Simulation summary

crystal, symmetry, system, theory, remark, result
GeSb, #166, -, HSE06, -, calculated monolayer bandgap Eg 1.10 eV
NaZn13-type Cu13La, -, "(111) slab, top layer half a plane of Cu, then La and, on the other side, top layer half a plane of Cu, then 3 Cu and Cu", r2SCAN, -, avg. surface energy γs 1.58 J/m^2; half the trace of the mean surface stress tensor (tensile positive) 0.7 N/m
NaInO2, R-3m, "(0001) surface, ending in half a plane of Na over O, from the bulk band edges", r2SCAN, -, conduction band minimum below the vacuum level -0.07 eV
Lu2Ge2O7, P-1, interstitial O, r²SCAN with HSE06 band edges, further charges may be stable, E(-/2-) - E_VBM 1.90 eV; E_CBM - E(-/2-) 3.40 eV